DFT results

- polar HfO2 with an O_3c vacancy next to Zr and Al (Δμ(O) = −4.4 eV): HSE06 hybrid DFT depth of the first electron 1.99 eV, relaxation energy of the first electron 1.16 eV, binding energy 1.25 eV